DFT results

La₂LuO₆Y in Pm, No. 6, -3.6% strain applied along the [010] axis by DFT-PBE -> E_strained − E_unstrained 0.810 meV atom⁻¹, stress along the uniaxial loading direction (positive for tension) -0.428 GPa
MgO₃Zn₂ in P3m1, No. 156, ε_biax = +2.25% in the (0001) plane by DFT-PBE -> E_strained − E_unstrained 7.442 meV atom⁻¹, average of the two in-plane principal stresses (tension taken as positive) 4.218 GPa
zinc-blende gallium nitride in F4̄3m, No. 216, +1.5% strain applied along the [001] axis by GFN1-xTB (tight binding) -> E_strained − E_unstrained 0.913 meV atom⁻¹, stress along the uniaxial loading direction (positive for tension) 1.508 GPa
CGe₂Si in P4̄m2, No. 115, +0.5% strain applied along the [100] axis by PET-MAD-S 1.6 (machine-learned potential) -> E_strained − E_unstrained 0.171 meV atom⁻¹, stress along the uniaxial loading direction (positive for tension) 0.755 GPa
In3P2As in I-4m2, +1.6% biaxial strain in the (100) plane by GFN1-xTB (tight binding) -> E_strained − E_unstrained 4.230 meV atom⁻¹, average of the two in-plane principal stresses (tension taken as positive) 1.581 GPa
Au₄In₃Sn in Pmm2, No. 25, -1.2% strain applied along the [001] axis by CHGNet 0.3.0 (machine-learned potential) (remark: doubtful: it relaxed to a cell whose proportions differ from the given one's by over 8%) -> E_strained − E_unstrained 0.088 meV atom⁻¹, stress along the uniaxial loading direction (positive for tension) -0.078 GPa
copper gallium oxide in R3m, No. 160, ε_biax = -3% in the (0001) plane by MACE-MPA-0 (machine-learned potential) -> E_strained − E_unstrained 13.33 meV atom⁻¹, average of the two in-plane principal stresses (tension taken as positive) -4.984 GPa
PtPdNi2Ge4 in Pm, +2.25% biaxial strain in the (001) plane, other dimensions held by MACE-MPA-0 (machine-learned potential) -> E_strained − E_unstrained 13.07 meV atom⁻¹, average of the two in-plane principal stresses (tension taken as positive) 5.740 GPa
Ba3ZrSn2O9 in P4/mmm, +0.5% uniaxial strain along [001] by DFT-PBEsol -> E_strained − E_unstrained 0.234 meV atom⁻¹, stress along the uniaxial loading direction (positive for tension) 1.257 GPa
CaCo₅HfNi₅ in Cmm2, No. 35, -2.4% strain applied along the [010] axis by PET-OMat-S (machine-learned potential) -> E_strained − E_unstrained 4.140 meV atom⁻¹, stress along the uniaxial loading direction (positive for tension) -4.292 GPa
Nb4Cr4CN3 in Amm2, +2.25% shear strain between [100] and [010] by SevenNet-0 (machine-learned potential) -> E_strained − E_unstrained 2.364 meV atom⁻¹, tangential stress 3.003 GPa
hcp zirconium, ε_biax = -1.5% in the (101̄0) plane by EAM (force field) -> E_strained − E_unstrained 4.995 meV atom⁻¹, average of the two in-plane principal stresses (tension taken as positive) -2.294 GPa
alpha-quartz SiO2 in P3121, +1% biaxial strain in the (0001) plane by PET-OMat-S+D3(BJ) (machine-learned potential) -> E_strained − E_unstrained 0.721 meV atom⁻¹, average of the two in-plane principal stresses (tension taken as positive) 0.909 GPa
ScInGa2O6 in P-3m1, -1% biaxial strain in the (10-10) plane by MACE-MPA-0+D3(BJ) (machine-learned potential) -> E_strained − E_unstrained 1.826 meV atom⁻¹, average of the two in-plane principal stresses (tension taken as positive) -2.578 GPa
InN₆Sc₅ in P2/m, No. 10, ε_biax = +1.6% in the (001) plane by MACE-MPA-0 (machine-learned potential) -> E_strained − E_unstrained 8.201 meV atom⁻¹, average of the two in-plane principal stresses (tension taken as positive) 6.829 GPa
CuZrWO6 in P42nm, +2% biaxial strain in the (110) plane by PET-OMat-S (machine-learned potential) -> E_strained − E_unstrained 6.143 meV atom⁻¹, average of the two in-plane principal stresses (tension taken as positive) 4.485 GPa